Within r2SCAN50, NaHoS2 in R-3m (remark: not the ground state) is found to have a calculated band gap of 5.72 eV.
LaIrSi₂ in Cmcm, #63 was studied in r2SCAN+rVV10+SOC, where its calculated band gap equals 0.00 eV. Measurements on LaIrSi2 (Cmcm) find a band gap of 0 eV (oC16 (CeNiSi2 type), a metal, no gap).
Within PBEsol, Mg₄Pd₃Zn in R3̄m, #166 is found to have a calculated band gap of 0.00 eV.
Within rMS-RPBEl, Ga2AlN2P in P3m1 (at 5 GPa) is found to have a calculated band gap of 0.00 eV.